DFT results

[a collision-limit estimate on ωB97M-V//PBE0-D3(BJ)] gas-phase reaction Cr(CO)5(PMe3) → Cr(CO)4(PMe3) + CO (remark: not checked against measurements): log₁₀ of the upper-bound high-pressure-limit rate coefficient in s⁻¹ at 200 °C = -0.6, log₁₀ of the upper-bound high-pressure-limit rate coefficient in s⁻¹ at 300 °C = 2.6, log₁₀ of the upper-bound high-pressure-limit rate coefficient in s⁻¹ at 400 °C = 4.9
[PBEsol (partly with r2SCAN force constants) + T-matrix and Boltzmann transport] 4H-silicon carbide, In substituting for Si (InSi), 4H structure, h site of the Si sublattice, defect charge -1, 1 × 10^20 defects per cm³, scattering by free carriers omitted, mean over directions (remark: the same calculation in r2SCAN missed its lab check on dopants that give free carriers; the defect's scattering is probably a little low; from a small supercell, whose images affect the defect strongly): phonon heat conductivity at a temperature of 200 K = 237 W/m·K, phonon heat conductivity at a temperature of 400 K = 120 W/m·K, phonon heat conductivity at a temperature of 600 K = 83.3 W/m·K
[HSE] gallium nitride, vacancy–Mg complex (VGa–MgGa), in the lowest-lying minimum on its diffusion path (remark: the pair may not be bound; a rival form or path lies close; not checked against measurements): min eig(P_ij), elastic dipole tensor, q = -4, E_F − E_VBM = 0 (positive for expansion) = 9.8 eV, median eigenvalue of P_ij for q = -4 and E_F = E_v (positive = lattice expansion) = 10.2 eV, largest principal value of the elastic dipole tensor in charge state -4 with the Fermi level at the VBM (positive for lattice expansion) = 16.0 eV
[ωB97M-V/C-PCM//B3LYP-D4] aqueous cleavage of the Ge-Ge bond of Ge(GeH3)(OH)2-GeH3 (a cluster model of germanium) by water (helped by F⁻), explicit solvation by 3 extra waters, 1 molar etchant, direct channel, not via an adduct (remark: this method missed its lab check; in ωB97M-V/SMD it lies below a neighboring minimum, so is no barrier from that side): Gibbs free energy of the second transition state (H transfer) relative to the separated reactants at 25 °C = 107.1 kJ/mol
[a collision-limit estimate on ωB97M(2)//PBE0-D3(BJ)] gas-phase reaction Hf(NMe2)3(acac) → Hf(NMe2)3 + acac, acac: acetylacetonato (remark: not checked against measurements): log₁₀ of the upper-bound high-pressure-limit rate coefficient in s⁻¹ at 200 °C = -37.9, log₁₀ of the upper-bound high-pressure-limit rate coefficient in s⁻¹ at 300 °C = -27.6, log₁₀ of the upper-bound high-pressure-limit rate coefficient in s⁻¹ at 400 °C = -20.4
[r2SCAN+rVV10] a-SiO2 (4.1 OH/nm²), reaction [C4H12NSi]* + Ru(acac)2(CO)2 → [C4H12NSi]Ru(acac)2(CO)* + CO (Ru(acac)2(CO)2 = bis(acetylacetonato)dicarbonylruthenium) at a full inhibitor layer of bis(dimethylamino)dimethylsilane (bound by SiMe2(NMe2)2 + H* → SiC4H12N* + C2H7N; 2.1 per nm²), less one molecule per cell,, 1.45 nm² surface unit cell (remark: one patch of a glass that a learned potential made; the reference layer relaxed to a lower form; the slab has a lower form): Bader net atomic charge of the reacting N at the saddle point = -1.39 e, Bader net atomic charge of the reacting Ru at the saddle point = 1.34 e, Bader net atomic charge of the reacting C at the saddle point = 1.16 e
[r²SCAN] Hf0.5Zr0.5O2:Cd (Pca2₁, 6.25% cation-site substitution, 3.12% of O sites vacant for charge balance), σ = 0, Hf15Zr15Cd2O62 SQS (one configuration), homogeneous P reversal through P4_2/nmc (remark: the same calculation in r2SCAN+rVV10 missed its lab check; real films switch at far lower fields): intrinsic coercive field from the maximum slope of the switching path, forward = 10.4 MV/cm, intrinsic coercive field from max. dE/dP along the path, backward switching = 5.4 MV/cm
[optB88-vdW//rev-vdW-DF2] the reaction Mo(C6H6)2* → Mo(cyclo[CCHCHCHCHCH])(C6H6)* + H* on Mo/N-terminated β-Mo2N(001) (remark: the same calculation in rev-vdW-DF2 missed its lab check): forward activation barrier from the adsorbed reactant = 0.30 eV, apparent activation energy relative to the gas-phase reactant = -1.34 eV
[r2SCAN+rVV10] HfF4 surface with (100) orientation, ligand transfer F* + GeCl4 → Cl* + GeFCl3, which hands Cl to a top Hf atom (originally bonded to 6 F), surface unit cell of 1.52 nm²: length of the Cl–Hf bond formed in the reaction, in the product geometry = 2.30 Å
[a collision-limit estimate on ωB97M(2)//PBE0-D3(BJ)] gas-phase reaction BiMe2(NMe2) → BiMe2 + NMe2 (remark: not checked against measurements): log₁₀ of the upper-bound high-pressure-limit rate coefficient in s⁻¹ at 200 °C = -1.6, log₁₀ of the upper-bound high-pressure-limit rate coefficient in s⁻¹ at 300 °C = 2.0, log₁₀ of the upper-bound high-pressure-limit rate coefficient in s⁻¹ at 400 °C = 4.5
[RPBE//rev-vdW-DF2] elementary step SiHN(CH3)2* → SiN(CH3)2* + H* on Si-terminated MoSi2(10-11) (hexagonal phase): forward activation barrier from the adsorbed reactant = 0.85 eV
[r²SCAN] a-InZnO (In:Zn = 2:1), O atom (bonded to 2 In and 1 Zn; 3.22 Å from the defect) at an O vacancy holding one H (charge -1; as H on metal; the missing O was bonded to 3 In and 1 Zn; nearest metals In at 1.8 Å, In at 2.0 Å, Zn at 2.1 Å, In at 3.2 Å and In at 3.4 Å) (remark: not checked against measurements; a learned potential made the glass; it may ionize in a larger cell; metals trap two of the electrons, and in HSE06 such forms are almost never as stable as charge +1; includes a lasting rearrangement of the glass; without the cell's charged background, about 0.2 eV higher per unit of positive charge; with the core hole its sign may differ): ΔE_B(O 1s, initial state) with respect to the pristine-film O average = -0.21 eV, initial-state O 1s core-level binding energy shift relative to the same atom in the defect-free structure = 0.14 eV
[r2SCAN+rVV10] pseudomorphic Ir film on V(110) (remark: this method missed its lab check on wetting; the program warned about an electronic state; the slab's magnetism may be an artefact): energy change per atom on transferring metal from its unstrained bulk to monolayer 1 (negative when it wets) = -0.66 eV, formation energy of the first monolayer per unit area, from the bulk metal and the bare substrate = -1.69 J/m², cohesive energy per atom of the first monolayer on the substrate, including film–substrate bonding, vs. free atoms (positive = bound) = 8.24 eV
[PBEsol on r2SCAN geometries] molybdenum interstitial in amorphous Ni55W45, relaxed from the largest voids, site-averaged (remark: the same calculation in r2SCAN missed its lab check; a learned potential made the glass; other atoms move most in some hops; single hops understate the barrier to diffusion): lowest barrier for a single hop = 2.24 eV
[r2SCAN+rVV10] Co(0001) with a single adatom, added Co atom (originally bonded to 3 Co) carrying 1 Me2amd (Me2amd = N,N'-dimethylacetamidinate), surface unit cell of 1.31 nm² (remark: a state may be metastable): Bader net atomic charge (NAC) of Co = 0.30 e, Σq_Bader over the ligands = -0.50 e, distance the Co atom is displaced outwards = -0.03 Å, shortest Co–surface bond length = 2.20 Å, remaining back-bond count of the Co atom to the surface = 4
[r2SCAN ΔSCF on r2SCAN+rVV10 geometries] gaseous hexacarbonylmolybdenum (Mo(CO)6), C atom (bonded to O and Mo; one of 6 alike), free gas-phase molecule (remark: its lab check passed, but lacked some of these elements): carbon 1s ionisation energy referred to the vacuum level and calibrated against one measured line = 293.40 eV, carbon 1s core-electron binding energy shift (ΔCEBE) from C bonded to 4 H in gaseous CH4 = 2.56 eV, initial-state contribution to the carbon 1s chemical shift from carbon with 4 bonded hydrogen neighbours in CH4 vapour = 4.15 eV, C 1s BE shift due to final-state effects, referenced to C with 4 bonded H neighbors in CH4 vapor = -1.59 eV
[rev-vdW-DF2 on r2SCAN+rVV10 geometries] single Sr adatom on a free-standing pristine 1T-PtSe2 monolayer (remark: the same calculation in r2SCAN+rVV10 missed its lab check): E_b at the lowest-energy site, relative to the free atom (positive = bound) = 2.24 eV
[rev-vdW-DF2//r2SCAN+rVV10] a-Si2N2O (NH2: 1.7 nm⁻², OH: 3.4 nm⁻², NH: 3.4 nm⁻²), reaction O-H* + BCl3 → O-BCl2* + HCl, 1.18 nm² surface unit cell (remark: r2SCAN+rVV10 missed its lab check on barriers; a lower path may exist; a proton moves first, over the path's highest saddle; includes a surface proton's move; its edge-sharing tetrahedra may be unusually reactive; one patch of a glass that a learned potential made; the slab has a lower form): reaction barrier from the adsorbed state = 0.26 eV
[scalar-relativistic LDA] an isolated pair of neutral C and Sr atoms, lowest electronic state found, relative to the separate atoms (remark: not checked against measurements): interaction energy at a separation of 0.9 Å = 65.83 eV, interaction energy at a separation of 1 Å = 38.87 eV, interaction energy at a separation of 1.1 Å = 22.80 eV, interaction energy at a separation of 1.2 Å = 13.28 eV, interaction energy at a separation of 1.3 Å = 7.552 eV, interaction energy at a separation of 1.4 Å = 3.996 eV
[r2SCAN+rVV10] one Pd atom on free-standing pristine monolayer 1H-MoS2 (remark: not checked against measurements; the top is a crossing of two electronic states; assumes that the spin changes freely): activation energy for penetration of the sheet from the site where it lands = 5.62 eV
[HSE06 on r2SCAN geometries] amorphous Ga-Zn oxide (Ga:Zn = 5:1), O atom (neighbours Ga at 1.84 Å (which has 4 O), Ga at 1.86 Å (3 O), Ga at 1.94 Å (5 O); 3.21 Å from the defect) at an O vacancy holding one H (charge 0; as H on metal; the missing O was bonded to 3 Ga; nearest metals Ga at 1.6 Å, Ga at 1.8 Å, Ga at 2.0 Å, Ga at 3.5 Å and Ga at 3.5 Å) (remark: a learned potential made the glass; the structure isn't a minimum in HSE06; this form is never the stable one in HSE06): s-orbital spin population in the atom's PAW sphere = 0.005 electrons, on-site p spin magnetisation within the PAW radius = 0.063 electrons
[PBE0-D3(BJ)//ωB97X-D3(BJ)] gas-phase dissociative electron attachment e⁻ + PH2(iPr) → PH2⁻ + iPr (remark: not checked against measurements): thermochemical onset at 0 K = 1.56 eV
[RPBE//rev-vdW-DF2] reaction NH* + O* → OH* + N* on Si-terminated CoSi2(111) precovered with 5.4 SiCl per nm², 1.12 nm² surface supercell (remark: only an estimate, as no saddle converged; the top lies below the separated reactants or products): ΔE_TS relative to the clean surface (gas-phase reference for both) = 0.06 eV
[RPBE//rev-vdW-DF2] *CH3C(O)CHC(CH2)O → *CH2C(O)CHC(CH2)O + *H over Ni(111): forward activation barrier from the adsorbed reactant = 0.73 eV
[HSE] lanthanum hexaboride (Pm-3m, cubic), r2SCAN-optimized geometry: Sharvin conductance per unit area through the (001) plane = 0.513 ×10¹⁵ S/m², Sharvin conductance per unit area through the (110) plane = 0.483 ×10¹⁵ S/m², Sharvin conductance per unit area through the (111) plane = 0.485 ×10¹⁵ S/m²
[r2SCAN+rVV10] free-standing (101) slab of polar orthorhombic (Pca21) Hf0.5Zr0.5O2 with 12 cation layers, polarization along c, alternating Hf and Zr planes, 1 F⁻ adsorbed on the positive surface and as many O replaced by F on the negative surface per 37 Å² cell (remark: not checked against measurements; the k-mesh can miss a band edge): ionization potential (IP) on the positive-polarization side = 6.92 eV, E_vac − E_VBM at the negative polar surface = 7.21 eV, electron affinity (EA) on the face with positive polarisation charge = 2.98 eV, E_vac − E_CBM at the negative polar face = 3.27 eV, calculated band-gap energy (counting any surface states) = 3.94 eV
[transition-state theory on HSE06-D3(BJ)//r2SCAN+rVV10] a-TiO2 (4.1 OH/nm²), reaction O-H* + Ru(chd)(CO)3 → O-Ru(CO)3(chd·H)* (Ru(chd)(CO)3 = tricarbonyl(1,3-cyclohexadiene)ruthenium), cell footprint 1.46 nm², gas pressure set to 10 Pa (remark: r2SCAN+rVV10 missed its lab check on sticking probabilities; one patch of a glass that a learned potential made; the product can fall back, so it assumes a further step that takes 1 s): lg(r_net / s⁻¹) per site, competing pathways excluded, T = 150 °C = -4.0, lg(r_net / s⁻¹) per site, competing pathways excluded, T = 250 °C = -6.2, lg(r_net / s⁻¹) per site, competing pathways excluded, T = 350 °C = -7.7, lg(r_net / s⁻¹) per site, competing pathways excluded, T = 450 °C = -8.8
[r²SCAN] Hf0.5Zr0.5O2:Fe (Pca2₁, 18.8% cation-site substitution, 4.69% of O sites vacant for charge balance), fully relaxed, one Hf13Zr13Fe6O61 special quasirandom structure (SQS), single-domain, x_1 along the long axis and x_3 along P, with P referenced to fluorite (remark: not checked against measurements; an electronic state is unsure): elastic constant C44 = 67 GPa, elastic constant C55 = 65 GPa, elastic constant C66 = 90 GPa
[HSE06-D3(BJ)//r2SCAN+rVV10] model native oxide of W: a-WO3, 4.1 OH nm⁻², reaction [C4H9S]* + MoO2Cl2 → Cl* + [C4H9S]MoO2Cl at a full inhibitor layer of butanethiol (bound by BuSH + OH* → C4H9S* + H2O; 4.1 per nm²), 1.46 nm² surface unit cell (remark: not checked against measurements; from a constrained structure, not a true saddle; one patch of a glass that a learned potential made): apparent activation energy relative to the separated reactants = 0.31 eV, reaction barrier from the adsorbed state = 1.18 eV
[LAK on r2SCAN geometries] amorphous InGaZnO4 (cooled at 270 K/ps), O atom (bonded to 2 In and 1 Ga; 3.37 Å from the defect) at interstitial H (charge -1; as H on metal; nearest metals Zn at 1.6 Å, In at 1.8 Å, Zn at 3.0 Å, Ga at 3.2 Å and In at 3.3 Å) (remark: such values missed their lab check; a learned potential made the glass; usually not the lowest form at this charge; includes a lasting rearrangement of the glass): ¹⁷O NMR quadrupolar coupling parameter C_Q = 5.44 MHz
[GGA-PBEsol] the W adatom on bcc W(111), in a larger cell of 135 sites, ideal cut (remark: not checked against measurements; this ideal face wouldn't be stable in equilibrium): E_f (relative to bulk) = 0.26 eV
[PBE0-D3(BJ)//ωB97X-D3(BJ)] gas-phase dissociation SnH2(OMe2) → SnH2 + Me2O (remark: not checked against measurements): bond dissociation energy at 0 K = 0.62 eV